Simulation summary

formula, case, functional, result
homogeneous gas reaction in which BHCl2 and AlH3 swap ligands to yield BH2Cl and AlH2Cl, -, ωB97X-D3(BJ), Al-Cl distance (new bond in the second product) 2.10 Å; Al-Cl Mayer bond order (new bond in the second product) 1.18; Hirshfeld charge on the Al in the second product 0.52 e
intermediate along the gas-phase ligand metathesis MoCl5 + Al(N(CH3)2)3 → Mo(N(CH3)2)Cl4 + Al(N(CH3)2)2Cl, "doublet, with both the old and the new bonds", ωB97X-V, Al-Cl distance (bond that the reaction forms) 2.25 Å; Al-Cl Mayer bond order (bond that the reaction forms) 0.66
association complex formed by Mo(CH3)Cl4 and Al(CH3)3 in the gas phase before they exchange ligands to yield Mo(CH3)2Cl3 and Al(CH3)2Cl, spin-1/2 state, ωB97X-D3(BJ), Al-Cl distance (bond that the reaction forms) 2.56 Å; Al-Cl Mayer bond order (bond that the reaction forms) 0.30
complex of Sn(C2H5)Cl with Al(C2H5)2Cl formed when SnCl2 and Al(C2H5)3 exchange ligands in the gas phase, singlet spin state, ωB97X-D3(BJ), Al-Cl distance (bond that the reaction forms) 2.29 Å; Al-Cl Mayer bond order (bond that the reaction forms) 0.64